| formula | symmetry | case | theory | remark | calculated energy gap [eV] | experiment |
|---|---|---|---|---|---|---|
| Ta<sub>3</sub>Pb | I-42m | - | hybrid DFT (HSE06) | - | 0.00 | Ta3Pb (Pm-3n): band gap = 0 eV (a metal, no gap) |
| MnOs<sub>6</sub>Ga | P-6m2 | - | r2SCAN+rVV10 | - | 0.00 | - |
| HfSnS<sub>2</sub>Te<sub>2</sub> | P-3m1 | - | r2SCAN+rVV10 | - | 0.00 | - |
| Ca<sub>2</sub>Y<sub>3</sub>TiO<sub>8</sub> | Cm | - | DFT (r2SCAN) | - | 0.00 | - |
| Cr<sub>2</sub>W<sub>5</sub> | C2/m | +2.4% biaxial strain in the (010) plane | DFT-PBEsol | - | 0.00 | - |
| HfRhPdZn | I-4m2 | - | hybrid DFT (HSE06) | - | 0.00 | - |
| Co<sub>2</sub>Cu<sub>3</sub>Ni<sub>3</sub> | Pm | - | hybrid DFT (HSE06) | doubtful: the cell isn't fully relaxed | 0.00 | - |
| ordered BaZnGe<sub>0.5</sub>Sn<sub>0.5</sub> | P-6m2 | +1.5% uniaxial strain along [0001] | hybrid DFT (HSE06) | - | 0.00 | - |